Simulation summary

Compound & Case & Theory & Remark & Result \\
\hline
Si(100)-(2×1):H with H–Si–Si–H dimers & N atom (in NO; bonded to O, and to 2 Si of the surface) of reacted NO (inserted into a surface Si-Si bond), adsorbed at a surface density of 0.85 × 10¹⁴ per cm² & PBEsol ΔSCF on r²SCAN+rVV10 geometries & not checked against measurements; other products may be lower; less sure, as electrons probably drifted into a level that the hole pulls down & core-level N 1s binding-energy shift (relative to N bonded to 3 H in gaseous NH3) -1.68 eV \\
hydroxylated monoclinic HfO2(-111) surface (2.3 terminal OH/nm², 2.3 bridging OH/nm²) & N atom (bonded to 2 C and Si) of intact adsorbed SiH2(NMe2)2, adsorbed at a surface density of 0.76 × 10¹⁴ per cm² & r²SCAN ΔSCF on r²SCAN+rVV10 geometries & not checked against measurements; a bond of the surface opens & core-level N 1s binding-energy shift (relative to N bonded to 2 C and Si in gaseous SiH2(NMe2)2) -0.70 eV; initial-state part of the N 1s shift (relative to N bonded to 2 C and Si in gaseous SiH2(NMe2)2) 0.55 eV; final-state (screening) part of the N 1s shift (relative to N bonded to 2 C and Si in gaseous SiH2(NMe2)2) -1.25 eV \\